DFT results

## Ti₈C₆SbAs (P2/m, #10)
SCAN+rVV10 results
remark: doubtful: the reference from which the result counts may be unsound
mixing energy relative to Ti₄C₃As and Ti₄C₃Sb in the R3̄m structure: 12.01 meV per atom